DFT results

The (100) surface plane of NaY3GeS3 (I4132, cubic) was studied in r2SCAN, where its E_vac − E_VBM equals 3.61 eV.
Within r2SCAN, CaIr (Pm-3m) is found to have a shear modulus G of 36 GPa and a Young's modulus (Y) of 95 GPa.
Within r2SCAN, the (100) surface of Cu17AlP9 (Pmm2) is found to have a γ_surf of 0.96 J/m2.
Within r2SCAN, MgZrAl2 (P4/mmm, tetragonal) is found to have a ρ_calc of 3.84 g/cm³, a ΔE vs. competing phases of 53 meV per atom, a cohesion energy of 4.05 eV atom⁻¹ and a N(E_F) of 0.27 per eV per atom.
ordered ThCd0.5Zn0.5AsN (R3m, rhombohedral) was studied in HSE06, where its calculated E_g (direct) equals 1.27 eV and its calculated electronic band gap E_g with SOC included equals 1.05 eV.
Within r²SCAN+rVV10, MoZn4In8Sn3Sb15Te (Pm, monoclinic) is found to have a ρ_calc of 5.70 g/cm³, a ΔE vs. competing phases of 89 meV per atom, a cohesion energy of 2.85 eV atom⁻¹ and a N(E_F) of 0.08 per eV per atom.
The (10-1) surface plane of Na2CaP2O7 (disodium calcium diphosphate) (P-1, triclinic) was studied in r2SCAN, where its γ_surf equals 0.63 J/m2.
Within r²SCAN, for its lowest face, SrCdHf2O6 (R-3, rhombohedral) is found to have an E_surf of 0.73 J/m2 and a surface IP of 6.05 eV.
HgBe3Te4 (P-4m2) was studied in r²SCAN+rVV10, where its net spin moment equals 0.00 μB per atom.
NaLuCl4 (Pbcn, orthorhombic) was studied in HSE06, where its calculated E_g (direct) equals 6.52 eV.
Within OFR2, TiTaFe4Al2 (P4/mmm, tetragonal) is found to have a cell volume per atom of 12.4 Å³ per atom.
LiRh7O12 (R3, rhombohedral) was studied in r2SCAN, where its E_f equals -0.99 eV atom⁻¹.